DFT results

- Co3 Ge1 Si2 (Cmmm), biaxially strained by +2% in the (010) plane, cell otherwise fixed: vdW-DF net magnetic moment 0.3 μB per atom
- Mn1 S1 (R-3m), biaxially strained by +1.6% in the (0001) plane: PBEsol net magnetic moment 0.0 μB per atom
- Co2 Fe1 Ni1 (P4/mmm), +1% uniaxial strain parallel to [100]: RPBE net magnetic moment 1.6 μB per atom
- Fe1 Mn1 Ni2 (Pmmm), biaxially strained by -1% in the (001) plane: AM05 net magnetic moment 0.0 μB per atom